{"compound": "bare α-Al2O3(0001)", "system": "C atom (bonded to 2 F and C, and to Al of the surface) of intact adsorbed hexafluorobutadiene, coverage 0.73 per nm²", "method": "r²SCAN ΔSCF on r²SCAN+rVV10 geometries", "remark": "not checked against measurements", "C 1s core-level shift (CLS) from the line of C with bonds to 2 F and to C in gas-phase C4F6 [eV]": -3.08, "initial-state C 1s CLS vs. C with 2 F and one C as nearest neighbors in C4F6 vapor [eV]": -2.31, "core-hole screening contribution to the C 1s binding energy shift with respect to C bound to 2 F and another C in gaseous C4F6 [eV]": -0.77}
{"compound": "amorphous SiO2 with a surface Si-CH3 density of 4.1 nm⁻²", "system": "C atom (in a molecule with no bond to the surface; bonded to 2 H, C and Si) of intact adsorbed (3-aminopropyl)triethoxysilane, coverage 0.69 per nm²", "method": "HSE06 ΔSCF on r²SCAN+rVV10 geometries", "remark": "not checked against measurements; one small patch, and a learned potential made the glass", "core-level C 1s binding-energy shift (relative to C bonded to 2 H, C and Si in gaseous APTES) [eV]": -0.65}